Relaxed structures from a DFT study of Mg on Si's site next to Si on C's site in SiC (P63mc)

They can include metastable forms and reference structures, such as a clean host or a free molecule. Learned potentials proposed many of the starting structures, and made any amorphous part.

A periodic cell (C79MgSi80, charge +2, net moment 2 μB), relaxed in HSE06:
160
Lattice="-6.1558 10.6622 0 7.6948 -2.6655 -10.0772 -12.3116 -5.3311 0" pbc="T T T"
Si -6.155 -5.327 -10.072
Si -3.084 -5.335 -10.073
Si -7.692 -2.67 -10.072
Si -4.616 -2.668 -10.073
Si -1.541 -2.67 -10.071
Si 4.613 -2.647 -10.074
Si -9.228 -0.007 -10.073
Si -6.157 -0.009 -10.072
Si -3.078 -0.005 -10.07
Si 0.003 -0.002 -10.073
Si 3.079 0.005 -10.075
Si -10.772 2.663 -10.071
Si -7.705 2.656 -10.076
Si 1.548 2.659 -10.074
Si 0.019 5.313 -10.074
Mg -3.076 5.321 -8.931
C -6.151 -5.316 -8.182
C -3.096 -5.332 -8.183
C -7.694 -2.674 -8.181
C -4.614 -2.665 -8.181
C -1.543 -2.67 -8.181
C 1.513 -2.638 -8.192
C 4.647 -2.632 -8.19
C -9.215 -0.004 -8.188
C -6.157 -0.021 -8.183
C -3.078 -0.005 -8.18
C -0.001 -0.004 -8.19
C 3.075 -0.003 -8.189
C -4.636 2.62 -8.193
C -1.523 2.625 -8.191
C -10.77 2.663 -8.185
C -7.698 2.66 -8.19
C 1.541 2.662 -8.188
C -6.204 5.332 -8.194
C 0.049 5.334 -8.189
Si -4.625 -6.223 -7.56
Si -3.084 -3.556 -7.556
Si -0.006 -3.556 -7.554
Si -6.15 -3.548 -7.556
Si -7.692 -0.9 -7.56
Si -4.615 -0.895 -7.556
Si -1.536 -0.891 -7.56
Si 1.529 -0.873 -7.555
Si 4.626 -0.864 -7.559
Si -6.174 1.748 -7.561
Si -9.233 1.771 -7.557
Si -3.078 1.768 -7.554
Si 0.014 1.756 -7.555
Si 3.077 1.771 -7.561
Si -7.726 4.435 -7.561
Si 1.573 4.437 -7.554
Si -4.771 4.351 -7.473
Si -1.384 4.355 -7.468
Si 0.011 7.11 -7.548
Si -3.075 7.275 -7.472
C -7.7 -6.224 -5.667
C -9.241 -3.563 -5.668
C -10.769 -0.892 -5.661
C -7.696 -0.893 -5.664
C -1.536 -0.891 -5.665
C 1.536 -0.893 -5.662
C -12.313 1.772 -5.656
C -9.233 1.773 -5.662
C -6.156 1.776 -5.669
C -3.077 1.784 -5.663
C -0.001 1.772 -5.662
C -10.775 4.436 -5.664
C -7.693 4.437 -5.669
C -6.147 7.099 -5.664
C -6.153 -3.555 -5.641
C -3.08 -3.556 -5.642
C -4.615 -0.894 -5.642
C -4.632 4.43 -5.621
C -1.521 4.432 -5.618
C -3.077 7.121 -5.621
Si -6.163 -5.347 -5.06
Si -7.714 -2.67 -5.062
Si -4.616 -2.668 -5.053
Si -1.522 -2.668 -5.061
Si -6.165 0.007 -5.061
Si -3.068 0.011 -5.061
Si -9.229 5.314 -5.061
Si -12.295 0.001 -5.017
Si -9.234 -0.002 -5.039
Si 0.003 -0.002 -5.037
Si 3.074 -0.005 -5.041
Si -13.84 2.668 -5.021
Si -10.771 2.658 -5.039
Si -7.696 2.661 -5.044
Si -4.62 2.651 -5.023
Si -1.533 2.652 -5.02
Si 1.536 2.662 -5.039
Si -6.167 5.329 -5.023
Si -3.076 5.327 -5.042
Si -4.622 8.002 -5.021
C -9.237 -5.337 -3.151
C -10.782 -2.67 -3.15
C -7.732 -2.679 -3.173
C -6.164 0.028 -3.172
C -3.066 0.031 -3.171
C -7.691 2.664 -3.153
C -12.337 5.301 -3.171
C -9.21 5.304 -3.172
C -3.079 5.325 -3.151
C -7.659 7.985 -3.172
C -12.307 0 -3.136
C -9.236 -0.002 -3.148
C 0.002 -0.002 -3.147
C -13.85 2.657 -3.14
C -10.771 2.66 -3.148
C -4.617 2.66 -3.141
C -1.538 2.666 -3.139
C -6.156 5.329 -3.141
C -4.611 7.993 -3.14
C -4.617 -2.669 -3.045
Si -6.298 -1.702 -2.595
Si -2.936 -1.699 -2.593
Si -10.774 6.055 -2.594
Si -7.71 -4.455 -2.523
Si -10.773 -4.444 -2.515
Si -12.313 -1.775 -2.512
Si -9.264 -1.775 -2.518
Si -13.852 0.879 -2.512
Si -10.774 0.885 -2.509
Si -7.712 0.901 -2.518
Si -4.616 0.897 -2.517
Si -1.519 0.906 -2.511
Si -15.385 3.549 -2.512
Si -12.317 3.523 -2.513
Si -9.227 3.527 -2.518
Si -6.155 3.551 -2.513
Si -3.077 3.554 -2.513
Si -7.683 6.211 -2.517
Si -4.611 6.215 -2.512
Si -6.128 8.889 -2.512
Si -4.617 -2.667 -1.136
C -6.165 -1.777 -0.666
C -10.773 6.209 -0.664
C -9.226 8.886 -0.663
C -10.775 -4.445 -0.622
C -12.311 -1.779 -0.62
C -9.234 -1.781 -0.625
C -13.849 0.883 -0.619
C -10.77 0.887 -0.616
C -7.694 0.883 -0.625
C -4.617 0.885 -0.627
C -1.54 0.884 -0.619
C -15.388 3.55 -0.621
C -12.309 3.552 -0.621
C -9.235 3.552 -0.625
C -6.157 3.55 -0.623
C -3.078 3.551 -0.621
C -13.854 6.214 -0.631
C -7.693 6.216 -0.627
C -4.614 6.215 -0.62
C -6.157 8.882 -0.621
Si -7.714 -2.686 -0.003
Si -6.151 0.018 0
Si -12.335 5.32 -0.002
Si -9.211 5.322 0.001

A periodic cell (C79MgSi80, charge +2, net moment 2 μB), relaxed in HSE06:
160
Lattice="-6.1558 10.6622 0 7.6948 -2.6655 -10.0772 -12.3116 -5.3311 0" pbc="T T T"
Si -3.074 -0.004 -10.076
Si -0.008 5.361 -10.073
C -6.167 -5.382 -8.215
C -3.07 -5.393 -8.212
C -4.618 -2.705 -8.189
C 1.542 -2.658 -8.196
C 4.574 -2.655 -8.197
C -7.777 -2.613 -8.232
C -1.465 -2.633 -8.232
C -6.152 -0.01 -8.19
C -3.075 -0.008 -8.189
C 0.006 0.017 -8.193
C 3.066 0.014 -8.193
C -9.259 0.065 -8.183
C -7.644 2.669 -8.194
C -4.6 2.663 -8.192
C -1.534 2.681 -8.191
C 1.524 2.699 -8.189
C -6.14 5.333 -8.191
C -3.077 5.334 -8.192
C 0.011 5.387 -8.182
Si -10.768 3.794 -7.83
Si -6.302 -3.488 -7.663
Si -2.936 -3.497 -7.662
Si 0.036 -3.56 -7.561
Si -4.613 -0.899 -7.56
Si -1.523 -0.863 -7.563
Si 1.534 -0.883 -7.562
Si 4.592 -0.888 -7.563
Si -7.709 -0.848 -7.555
Si -6.119 1.767 -7.555
Si -3.069 1.779 -7.559
Si -0.003 1.793 -7.561
Si 3.033 1.785 -7.563
Si -7.667 4.436 -7.56
Si -4.606 4.437 -7.557
Si -1.542 4.457 -7.552
Si -3.101 7.103 -7.556
Si -9.13 1.808 -7.478
Si 1.532 4.474 -7.545
Si -0.106 7.132 -7.478
Mg -4.62 -4.724 -6.786
C -7.723 -6.25 -5.666
C -9.236 -3.563 -5.673
C -6.152 -3.605 -5.705
C -3.081 -3.604 -5.703
C -10.773 -0.89 -5.657
C -7.687 -0.912 -5.668
C -4.616 -0.904 -5.671
C -1.545 -0.907 -5.673
C 1.529 -0.894 -5.669
C -6.143 1.759 -5.664
C -3.075 1.767 -5.668
C -0.002 1.773 -5.668
C -7.664 4.411 -5.663
C -4.61 4.432 -5.664
C -1.543 4.437 -5.663
C -6.158 7.097 -5.669
C -3.091 7.098 -5.661
C -9.208 1.747 -5.615
C -12.334 1.751 -5.614
C -10.77 4.317 -5.634
Si -0.006 -0.005 -5.05
Si -6.216 -5.421 -4.986
Si -7.698 -2.689 -5.048
Si -4.616 -2.652 -5.029
Si -1.534 -2.681 -5.046
Si -9.225 -0.034 -5.02
Si -6.152 -0.012 -5.039
Si -3.078 -0.007 -5.049
Si 3.062 -0.01 -5.046
Si -10.771 2.596 -4.987
Si -7.664 2.645 -5.016
Si -4.609 2.657 -5.039
Si -1.542 2.66 -5.047
Si 1.535 2.66 -5.045
Si -9.17 5.244 -4.985
Si -6.138 5.322 -5.036
Si -3.081 5.324 -5.036
Si -0.009 5.302 -5.019
Si -4.625 7.996 -5.038
Si -1.567 7.978 -5.015
C -9.23 -5.338 -3.161
C -10.769 -2.667 -3.16
C -7.684 -2.682 -3.163
C -4.616 -2.682 -3.158
C -6.152 -0.01 -3.157
C -3.086 -0.008 -3.165
C -0.005 0.006 -3.16
C -4.617 2.663 -3.153
C -1.544 2.669 -3.161
C -7.7 7.992 -3.155
C -12.313 -0.012 -3.138
C -9.226 -0.014 -3.14
C -10.77 2.638 -3.118
C -13.857 2.659 -3.136
C -7.685 2.661 -3.14
C -12.312 5.31 -3.132
C -9.227 5.315 -3.13
C -6.156 5.332 -3.15
C -3.084 5.334 -3.148
C -4.625 8.005 -3.147
Si -10.763 -4.441 -2.555
Si -1.556 0.894 -2.557
Si -7.698 -4.45 -2.516
Si -12.313 -1.789 -2.524
Si -9.226 -1.79 -2.526
Si -6.155 -1.783 -2.523
Si -3.08 -1.778 -2.525
Si -13.854 0.88 -2.517
Si -10.77 0.865 -2.505
Si -7.684 0.883 -2.523
Si -4.619 0.888 -2.526
Si -12.312 3.53 -2.5
Si -9.228 3.533 -2.499
Si -15.394 3.553 -2.517
Si -6.149 3.557 -2.514
Si -3.083 3.556 -2.527
Si -10.771 6.208 -2.516
Si -7.686 6.222 -2.509
Si -4.624 6.23 -2.524
Si -6.162 8.898 -2.527
C -10.738 -4.427 -0.662
C -1.576 0.91 -0.664
C -12.311 -1.789 -0.63
C -9.221 -1.777 -0.633
C -6.152 -1.776 -0.631
C -13.852 0.886 -0.622
C -10.768 0.879 -0.615
C -7.679 0.9 -0.637
C -4.621 0.898 -0.631
C -12.309 3.548 -0.615
C -15.387 3.559 -0.623
C -9.231 3.557 -0.614
C -6.155 3.572 -0.622
C -3.089 3.571 -0.632
C -13.842 6.219 -0.626
C -10.771 6.22 -0.629
C -7.695 6.245 -0.617
C -4.636 6.255 -0.631
C -9.24 8.892 -0.631
C -6.163 8.935 -0.598
Si -0.004 0.093 -0.127
Si -10.76 -2.664 -0.021
Si -7.685 -2.667 -0.004
Si -12.312 -0.013 -0.02
Si -9.207 0.007 -0.043
Si -6.151 0.003 -0.009
Si -3.095 0.002 -0.014
Si -16.933 2.701 0
Si -13.849 2.663 -0.002
Si -7.688 2.675 -0.003
Si -4.623 2.676 -0.007
Si -1.553 2.674 -0.022
Si -15.373 5.329 -0.009
Si -12.304 5.328 -0.001
Si -9.231 5.34 0
Si -6.162 5.351 -0.001
Si -3.105 5.354 -0.045
Si -10.774 7.997 -0.004

A periodic cell (C79MgSi80, charge +1, net moment 1 μB), relaxed in HSE06:
160
Lattice="-6.1558 10.6622 0 7.6948 -2.6655 -10.0772 -12.3116 -5.3311 0" pbc="T T T"
Si -4.613 -7.993 -10.074
Si -6.155 -5.32 -10.074
Si -3.086 -5.329 -10.072
Si -0.023 -5.349 -10.063
Si -7.693 -2.668 -10.075
Si -4.615 -2.662 -10.076
Si -1.539 -2.667 -10.07
Si 1.55 -2.652 -10.07
Si 4.622 -2.641 -10.071
Si -9.225 -0.003 -10.075
Si -6.157 -0.008 -10.072
Si -3.077 0.003 -10.069
Si 0.003 0.002 -10.072
Si -7.704 2.66 -10.074
Si -4.643 2.656 -10.062
Si -1.519 2.67 -10.069
Si 1.547 2.664 -10.075
Si 0.025 5.324 -10.07
Mg -3.151 5.28 -8.904
C -6.153 -5.3 -8.185
C -3.116 -5.328 -8.185
C -7.698 -2.677 -8.183
C -4.611 -2.656 -8.183
C -1.539 -2.665 -8.182
C 1.534 -2.657 -8.19
C 4.676 -2.596 -8.193
C -9.204 -0.004 -8.19
C -6.166 -0.035 -8.184
C -3.074 0.004 -8.181
C 0.002 0.002 -8.19
C 3.074 -0.002 -8.192
C -4.67 2.575 -8.189
C -10.762 2.674 -8.19
C -7.706 2.658 -8.191
C -1.53 2.659 -8.189
C 1.542 2.667 -8.19
C -6.265 5.33 -8.19
C 0.094 5.348 -8.192
Si -4.633 -6.214 -7.563
Si -3.082 -3.553 -7.56
Si -0.001 -3.569 -7.562
Si -6.147 -3.539 -7.558
Si -7.691 -0.905 -7.562
Si -4.613 -0.887 -7.559
Si -1.534 -0.885 -7.564
Si 1.534 -0.887 -7.561
Si 4.631 -0.853 -7.563
Si -6.183 1.738 -7.562
Si -9.233 1.772 -7.561
Si -3.088 1.787 -7.561
Si 0.003 1.773 -7.56
Si 3.072 1.77 -7.565
Si -7.744 4.437 -7.562
Si 1.583 4.444 -7.558
Si 0.022 7.121 -7.558
Si -4.786 4.348 -7.509
Si -1.393 4.441 -7.498
Si -3.011 7.23 -7.501
C -7.698 -6.218 -5.669
C -9.242 -3.56 -5.671
C -10.766 -0.888 -5.663
C -7.697 -0.893 -5.664
C -1.535 -0.886 -5.668
C 1.537 -0.891 -5.666
C -12.31 1.778 -5.662
C -9.235 1.775 -5.664
C -6.163 1.773 -5.668
C -3.081 1.792 -5.668
C -0.002 1.777 -5.666
C -10.778 4.441 -5.665
C -7.703 4.438 -5.668
C -6.146 7.098 -5.668
C -3.079 -3.552 -5.644
C -6.151 -3.549 -5.641
C -4.614 -0.889 -5.643
C -4.645 4.426 -5.621
C -1.521 4.444 -5.629
C -3.07 7.121 -5.633
Si -6.165 -5.342 -5.059
Si -7.714 -2.668 -5.062
Si -4.613 -2.662 -5.05
Si -1.517 -2.667 -5.067
Si -6.166 0.009 -5.06
Si -3.067 0.021 -5.067
Si -9.231 5.318 -5.06
Si -3.086 5.325 -5.059
Si -12.299 0.005 -5.026
Si -9.235 0.001 -5.04
Si 0.004 0.003 -5.045
Si 3.074 -0.004 -5.044
Si -13.843 2.669 -5.03
Si -10.772 2.662 -5.042
Si -7.698 2.663 -5.045
Si -4.63 2.661 -5.031
Si -1.535 2.667 -5.036
Si 1.534 2.667 -5.045
Si -6.166 5.322 -5.03
Si -4.615 7.998 -5.036
C -9.236 -5.334 -3.153
C -10.782 -2.666 -3.154
C -7.732 -2.676 -3.173
C -6.164 0.028 -3.171
C -3.064 0.038 -3.177
C 0.004 0.003 -3.153
C -7.693 2.667 -3.152
C -12.337 5.307 -3.171
C -9.213 5.311 -3.171
C -3.08 5.328 -3.157
C -7.655 7.99 -3.178
C -12.306 0.006 -3.142
C -9.235 0.002 -3.149
C -13.849 2.66 -3.145
C -10.77 2.665 -3.15
C -4.619 2.66 -3.143
C -1.538 2.674 -3.148
C -6.16 5.333 -3.142
C -4.609 7.995 -3.149
C -4.614 -2.663 -3.04
Si -6.295 -1.702 -2.588
Si -2.93 -1.691 -2.595
Si -10.776 6.064 -2.586
Si -7.709 -4.451 -2.519
Si -10.772 -4.439 -2.519
Si -12.314 -1.769 -2.518
Si -9.264 -1.771 -2.518
Si -13.855 0.881 -2.519
Si -10.773 0.89 -2.511
Si -7.71 0.904 -2.516
Si -4.615 0.899 -2.518
Si -1.517 0.914 -2.518
Si -12.318 3.527 -2.513
Si -9.227 3.534 -2.516
Si -15.384 3.55 -2.517
Si -6.155 3.555 -2.516
Si -3.079 3.558 -2.52
Si -7.683 6.217 -2.518
Si -4.612 6.217 -2.519
Si -6.124 8.892 -2.519
Si -4.604 -2.656 -1.117
C -6.166 -1.776 -0.665
C -10.775 6.213 -0.663
C -9.21 8.899 -0.675
C -10.772 -4.439 -0.626
C -12.311 -1.772 -0.625
C -9.236 -1.777 -0.628
C -13.85 0.885 -0.624
C -10.768 0.893 -0.618
C -7.69 0.885 -0.623
C -4.613 0.886 -0.628
C -1.534 0.894 -0.627
C -15.385 3.553 -0.625
C -12.31 3.554 -0.625
C -9.234 3.561 -0.623
C -6.157 3.554 -0.624
C -3.079 3.554 -0.625
C -13.855 6.217 -0.628
C -7.693 6.225 -0.627
C -4.614 6.219 -0.624
C -6.15 8.889 -0.628
Si -4.616 2.671 0

A periodic cell (C79MgSi80), relaxed in HSE06:
160
Lattice="-6.1558 10.6622 0 7.6948 -2.6655 -10.0772 -12.3116 -5.3311 0" pbc="T T T"
Si 0.011 -5.323 -10.075
Si -9.24 0.046 -10.07
Si -6.156 0.004 -10.072
Si -3.076 -0.003 -10.07
Si 0.004 0.017 -10.075
Si -7.684 2.677 -10.075
Si -4.608 2.67 -10.072
Si -1.534 2.681 -10.073
Si 1.537 2.696 -10.071
Si -3.075 5.341 -10.076
Si -0.002 5.373 -10.067
C -6.309 -5.293 -8.273
C -2.93 -5.307 -8.266
C -4.62 -2.705 -8.188
C 1.519 -2.651 -8.194
C 4.53 -2.651 -8.191
C -7.757 -2.612 -8.214
C -1.486 -2.624 -8.211
C -9.238 0.049 -8.177
C -6.147 -0.007 -8.184
C -3.079 -0.006 -8.184
C -0.005 0.026 -8.189
C 3.035 0.02 -8.191
C -7.6 2.671 -8.182
C -4.582 2.667 -8.186
C -1.533 2.679 -8.187
C 1.529 2.709 -8.183
C -6.113 5.338 -8.185
C -3.072 5.341 -8.187
C -0.005 5.373 -8.177
Si -10.769 3.148 -8.05
Si 0.018 -3.554 -7.56
Si -6.271 -3.51 -7.624
Si -2.97 -3.515 -7.621
Si -7.706 -0.858 -7.555
Si -4.616 -0.908 -7.56
Si -1.528 -0.863 -7.561
Si 1.52 -0.876 -7.563
Si 4.576 -0.875 -7.569
Si -6.102 1.775 -7.555
Si -3.063 1.778 -7.559
Si 0.002 1.801 -7.56
Si 3.044 1.792 -7.564
Si -7.651 4.448 -7.561
Si -4.595 4.443 -7.556
Si -1.539 4.456 -7.554
Si -3.119 7.118 -7.559
Si -9.084 1.796 -7.455
Si 1.535 4.491 -7.543
Si -0.148 7.125 -7.456
Mg -4.623 -5.195 -7.11
C -7.707 -6.237 -5.662
C -9.235 -3.556 -5.672
C -6.146 -3.609 -5.698
C -3.085 -3.605 -5.695
C -10.772 -0.875 -5.653
C -7.686 -0.909 -5.662
C -4.618 -0.911 -5.672
C -1.544 -0.9 -5.671
C 1.531 -0.887 -5.669
C -6.138 1.764 -5.66
C -3.075 1.769 -5.667
C 0 1.782 -5.669
C -7.677 4.425 -5.653
C -4.611 4.439 -5.661
C -1.544 4.442 -5.663
C -6.159 7.104 -5.665
C -3.094 7.109 -5.661
C -9.189 1.746 -5.582
C -12.353 1.75 -5.581
C -10.769 4.362 -5.457
Si -7.687 -2.692 -5.051
Si -4.617 -2.687 -5.056
Si -3.085 -0.011 -5.054
Si -0.005 0.002 -5.05
Si 3.076 -0.005 -5.05
Si -1.541 2.669 -5.05
Si -6.179 -5.394 -4.974
Si -1.545 -2.683 -5.05
Si -9.218 -0.021 -5.01
Si -6.15 -0.012 -5.041
Si -10.77 2.615 -4.981
Si -7.666 2.655 -5.007
Si -4.61 2.662 -5.04
Si 1.539 2.674 -5.049
Si -9.205 5.271 -4.973
Si -6.148 5.327 -5.035
Si -3.081 5.336 -5.039
Si -0.013 5.315 -5.008
Si -4.625 8.002 -5.04
Si -1.564 7.991 -5.007
C -9.225 -5.332 -3.168
C -10.767 -2.653 -3.17
C -7.683 -2.677 -3.164
C -4.616 -2.678 -3.164
C -6.154 -0.004 -3.154
C -3.094 -0.005 -3.176
C -0.006 0.015 -3.165
C -4.62 2.67 -3.156
C -1.547 2.681 -3.171
C -3.082 5.346 -3.153
C -7.701 7.998 -3.16
C -4.622 8.012 -3.152
C -12.314 -0.011 -3.126
C -9.226 -0.009 -3.133
C -10.77 2.63 -3.096
C -13.861 2.67 -3.125
C -7.681 2.672 -3.127
C -12.321 5.326 -3.106
C -9.214 5.331 -3.104
C -6.152 5.342 -3.144
Si -10.752 -4.428 -2.565
Si -1.568 0.905 -2.568
Si -7.698 -4.442 -2.505
Si -12.313 -1.786 -2.519
Si -9.218 -1.781 -2.529
Si -6.151 -1.781 -2.526
Si -3.083 -1.774 -2.529
Si -13.852 0.889 -2.511
Si -10.771 0.867 -2.491
Si -7.687 0.89 -2.516
Si -4.621 0.894 -2.526
Si -12.31 3.54 -2.494
Si -9.232 3.543 -2.495
Si -15.394 3.564 -2.511
Si -6.15 3.567 -2.508
Si -3.088 3.568 -2.535
Si -10.77 6.216 -2.507
Si -7.685 6.232 -2.498
Si -4.62 6.239 -2.519
Si -6.162 8.899 -2.536
C -10.723 -4.412 -0.701
C -1.593 0.925 -0.705
C -3.103 3.585 -0.656
C -12.311 -1.788 -0.628
C -9.207 -1.764 -0.65
C -6.148 -1.769 -0.631
C -13.851 0.892 -0.617
C -10.77 0.879 -0.603
C -7.686 0.907 -0.628
C -4.626 0.905 -0.631
C -15.387 3.569 -0.618
C -12.31 3.554 -0.606
C -9.234 3.563 -0.607
C -6.159 3.582 -0.618
C -13.842 6.228 -0.616
C -10.768 6.229 -0.618
C -7.691 6.253 -0.607
C -4.629 6.262 -0.625
C -9.239 8.9 -0.632
C -6.162 8.925 -0.631
Si -0.004 0.1 -0.178
Si -10.743 -2.658 -0.024
Si -12.313 -0.016 -0.007
Si -9.213 0.006 -0.022
Si -6.156 0.01 -0.005
Si -3.091 0.015 -0.009
Si -4.625 2.685 -0.004
Si -1.572 2.681 -0.029
Si -3.1 5.355 -0.027

A periodic cell (C79MgSi80, charge +1, net moment 1 μB), relaxed in HSE06:
160
Lattice="-6.1558 10.6622 0 7.6948 -2.6655 -10.0772 -12.3116 -5.3311 0" pbc="T T T"
Si -3.092 -5.327 -10.074
Si -1.542 -2.667 -10.071
Si -6.161 -0.032 -10.074
Si 0.012 -0.009 -10.076
Si -4.647 2.602 -10.067
Si -7.698 2.655 -10.07
Si -0.053 -5.354 -10.032
Si 1.541 -2.627 -10.04
Si -3.345 5.413 -8.71
C -6.155 -5.294 -8.186
C -3.122 -5.327 -8.184
C -7.7 -2.671 -8.183
C -4.618 -2.657 -8.184
C -1.55 -2.662 -8.181
C 1.497 -2.596 -8.165
C 4.663 -2.587 -8.199
C -9.221 -0.005 -8.186
C -6.173 -0.04 -8.181
C -3.083 -0.002 -8.186
C -0.011 0.014 -8.188
C 3.071 0.015 -8.185
C -4.683 2.573 -8.181
C -1.54 2.639 -8.205
C -10.773 2.673 -8.193
C -7.714 2.651 -8.179
C 1.535 2.672 -8.19
C -6.287 5.322 -8.159
C 0.044 5.355 -8.214
Si -4.642 -6.213 -7.559
Si -3.092 -3.552 -7.551
Si -1.544 -0.884 -7.558
Si 4.631 -0.834 -7.558
Si -9.247 1.769 -7.556
Si -3.098 1.77 -7.56
Si 0.008 1.774 -7.553
Si 3.076 1.785 -7.552
Si -1.409 4.391 -7.607
Si 1.564 4.445 -7.558
Si 0.009 7.131 -7.561
Si -0.023 -3.554 -7.545
Si -6.152 -3.535 -7.545
Si -7.701 -0.907 -7.546
Si -4.621 -0.894 -7.548
Si 1.522 -0.836 -7.536
Si -6.201 1.715 -7.545
Si -4.85 4.308 -7.526
Si -7.778 4.426 -7.54
Si -3.054 7.337 -7.538
C -7.702 -6.21 -5.667
C -9.233 -3.548 -5.652
C -10.775 -0.886 -5.666
C -1.536 -0.883 -5.666
C 1.536 -0.873 -5.651
C -12.313 1.786 -5.67
C -9.241 1.771 -5.659
C -3.084 1.788 -5.676
C -0.002 1.786 -5.664
C -10.782 4.442 -5.662
C -7.711 4.428 -5.655
C -4.643 4.427 -5.661
C -1.55 4.459 -5.723
C -6.149 7.102 -5.665
C -3.075 7.125 -5.678
C -3.077 -3.556 -5.649
C -6.15 -3.547 -5.638
C -7.698 -0.895 -5.647
C -4.614 -0.893 -5.643
C -6.167 1.757 -5.648
Si -1.525 -2.666 -5.057
Si -3.073 0.017 -5.057
Si -1.546 2.673 -5.058
Si -3.094 5.334 -5.082
Si 0 5.345 -5.055
Si -9.235 -5.323 -5.028
Si -6.165 -5.335 -5.045
Si -10.774 -2.66 -5.034
Si -7.694 -2.665 -5.023
Si -4.607 -2.667 -5.011
Si -9.237 -0.001 -5.031
Si -6.159 -0.015 -5.022
Si -0.004 0.01 -5.031
Si -4.628 2.649 -5.031
Si -13.842 2.676 -5.038
Si -10.774 2.666 -5.038
Si -7.704 2.652 -5.031
Si -9.238 5.321 -5.045
Si -6.176 5.328 -5.034
Si -4.622 8.008 -5.04
C -12.314 0.004 -3.166
C -3.06 0.052 -3.184
C -13.852 2.657 -3.157
C -1.534 2.692 -3.171
C -12.336 5.302 -3.162
C -9.214 5.303 -3.163
C -6.156 5.328 -3.151
C -3.081 5.33 -3.185
C -7.644 7.99 -3.184
C -4.598 7.996 -3.159
C -9.231 -5.33 -3.141
C -10.772 -2.662 -3.148
C -7.693 -2.669 -3.117
C -4.582 -2.676 -3.082
C -9.232 -0.004 -3.142
C -6.151 -0.01 -3.118
C 0.006 0.009 -3.146
C -10.77 2.661 -3.149
C -7.687 2.651 -3.146
C -4.618 2.663 -3.148
Si -2.925 -1.684 -2.57
Si -10.778 6.09 -2.557
Si -7.698 -4.454 -2.499
Si -10.767 -4.437 -2.513
Si -12.309 -1.764 -2.525
Si -9.244 -1.775 -2.504
Si -6.182 -1.769 -2.501
Si -13.857 0.881 -2.531
Si -10.774 0.886 -2.52
Si -7.698 0.886 -2.504
Si -4.607 0.894 -2.508
Si -1.518 0.925 -2.52
Si -12.318 3.526 -2.513
Si -9.222 3.529 -2.515
Si -15.379 3.551 -2.516
Si -6.155 3.551 -2.517
Si -3.078 3.561 -2.529
Si -7.688 6.22 -2.524
Si -4.612 6.219 -2.528
Si -6.12 8.892 -2.518
Mg -10.583 7.945 -0.94
C -2.806 -1.609 -0.717
C -10.784 5.968 -0.65
C -10.761 -4.435 -0.62
C -12.304 -1.754 -0.631
C -9.247 -1.777 -0.616
C -13.858 0.87 -0.633
C -10.77 0.885 -0.625
C -7.692 0.883 -0.615
C -4.605 0.892 -0.615
C -1.499 0.958 -0.629
C -15.366 3.548 -0.623
C -12.33 3.503 -0.623
C -9.211 3.515 -0.625
C -6.153 3.556 -0.624
C -3.078 3.559 -0.632
C -13.85 6.209 -0.607
C -7.696 6.23 -0.631
C -4.611 6.218 -0.631
C -6.081 8.891 -0.63
C -6.197 -1.764 -0.435
Si -12.299 -5.32 -0.009
Si -13.836 -2.626 -0.002
Si -12.309 0.007 -0.001
Si -3.02 0.051 -0.02
Si -16.895 2.663 -0.001
Si -10.77 2.656 -0.002
Si -4.612 2.675 -0.001
Si -9.214 5.286 -0.011
Si -6.153 5.336 -0.008
Si -3.081 5.325 -0.001
Si -7.63 8.03 -0.033
